At the r²SCAN, from the Fermi surface level, RhCo (No. 221) shows a directionally averaged Drude plasma energy of 6.94 eV. At the r²SCAN, from the Fermi surface level, Y2Pt3Si (Pc) shows a directionally averaged Drude plasma energy of 1.93 eV. According to r²SCAN, from the Fermi surface, Pt$_4$La$_3$Ge$_4$ (No. 71) has a directionally averaged Drude plasma energy of 3.52 eV. According to r²SCAN, from the Fermi surface, TiLaO$_3$ (No. 167) has a directionally averaged Drude plasma energy of 1.65 eV. According to r²SCAN, from the Fermi surface, tetragonal SmAu2Ge2 (I4/mmm, No. 139) has a directionally averaged Drude plasma energy of 5.19 eV. At the r²SCAN, from the Fermi surface level, IrHf$_2$Ge (No. 26) shows a directionally averaged Drude plasma energy of 2.80 eV. At the r²SCAN, from the Fermi surface level, BiY$_2$ (No. 139) shows a directionally averaged Drude plasma energy of 2.80 eV.